Si0.5Ge0.5(100) with OH on the Si atom and H on the Ge atom of every dimer, alternating sides along the row, band of the O-H stretch of weakly hydrogen-bonded OH bonded to Si (2 modes per cell) at the reacting site after the step O-H* + HfCl4 → O-HfCl3* + HCl, lateral cell size 1.2 nm² | rev-vdW-DF2 (remark: one random arrangement of the alloy; the product may have lower forms) | intensity-weighted mean harmonic frequency 3627 1/cm
atomic H on the Al-terminated θ-CuAl2(001) surface, hydrogen coverage of 1.4 nm⁻², most stable position | RPBE on rescaled rev-vdW-DF2 geometries (remark: the same calculation in rev-vdW-DF2 missed its lab check on pure metals) | hydrogen adsorption energy E_ads referenced to gas-phase 1/2 H2 (negative values are exothermic) 0.03 eV
hydroxylated hexagonal La2O3(0001) with 10.0 × 10¹⁴ OH per cm², band of the bend of OH bonded to Hf and two La (the 3rd highest in wavenumber of 4 such; one mode per cell) at the reacting site after the step O-HfCl3* + H2O → O-HfCl2(OH)* + HCl (earlier: HfCl4 binds at O-H and loses Cl as HCl), lateral cell size 1.2 nm² | r2SCAN+rVV10 (remark: such values missed their lab check in r2SCAN+rVV10; one of several forms of this termination; the product may have lower forms; less sure, as it couples to atoms that were held) | ω_harm 735 1/cm | harmonic frequency with H replaced by D 537 1/cm
surface dissociation step CH3C(O)CHC(CH2)O* + * → CH2C(O)CHC(CH2)O* + H* on Al/Ru-terminated RuAl(110) | harmonic transition-state theory on rev-vdW-DF2 (remark: this method missed its lab check on barriers) | lg(k_fwd/s⁻¹) at 200 °C 9.8 | lg(k_fwd/s⁻¹) at 300 °C 10.3 | lg(k_fwd/s⁻¹) at 400 °C 10.7 | log10 kb (s⁻¹ per site, unit coverages) at 300 °C 8.0